MgCd2O3 [Cc] | r2SCAN meta-GGA | per-atom electron population of the occupied Cd(4d) states: 9.9 | occupied Cd 4d band center relative to the valence band maximum: -6.34 eV | per-atom electron population of the occupied O(2p) states: 5.4 | occupied O 2p band center relative to the valence band maximum: -1.70 eV
C5H7N3O2 [#2] | r²SCAN+rVV10 | dNN(C–H): 1.08 Å | dNN(C–O): 1.22 Å | shortest N–N bond length: 1.30 Å | dNN(C–N): 1.34 Å
Zr2Ni6Zn [C2/m] | r2SCAN meta-GGA | average Bader charge of Zr: 1.59 e | average Bader charge of Ni: -0.52 e | average Bader charge of Zn: -0.09 e
Ba8IrAg2 [C2/m], 193Ir Mössbauer spectrum | r²SCAN+rVV10 | chemical isomer shift of Ir relative to iridium metal: 3.34 mm/s
Nb5AlSb2 [#140] | r2SCAN meta-GGA | absorption cross section per unit volume of a small sphere in water from 400 to 700 nm: 13 μm²/μm³ | absorption cross section per unit volume of a small sphere in water from 700 to 1350 nm: 4.3 μm²/μm³
HgNpO2(TeO3)2 [#12] | HSE06 hybrid DFT | calculated energy gap: 3.51 eV
Ca2LaMg [#99] | r2SCAN meta-GGA | Drude plasma frequency: 2.21 eV | vF,rms: 2.86 ×10⁵ m/s | interconnect figure of merit ρλ: 32.8 ×10⁻¹⁶ Ω m² | ħω_p,min: 1.31 eV | maximum plasma frequency: 2.54 eV | resistivity–mean free path product along the best axis: 26.1 ×10⁻¹⁶ Ω m²
LaRhC2 [#38] | r2SCAN meta-GGA | interband ε2 averaged over 800–2500 nm: 5.1
La2Pt4AuGe3 [P-4m2] | r2SCAN meta-GGA | interband contribution to ε2 at 3 eV: 10 | interband contribution to ε2 at 5 eV: 8.3
Bi2PdO5 [#62] | r2SCAN meta-GGA | volume: 14.9 Å³ per atom
CsRb2F3 [Immm] | r2SCAN meta-GGA | electron DOS mass mde: 0.46 m0 | effective density of states in the conduction band at 300 K: 7.8e+18 per cm³ | energy offset of the second conduction band from the first: 1.44 eV | hole mass: 1.9 m0 | mh* (DOS): 10 m0 | effective density of states in the valence band at 300 K: 8.1e+20 per cm³
AcAlNpO6 [#149] | r2SCAN meta-GGA | volume: 14.5 Å³ per atom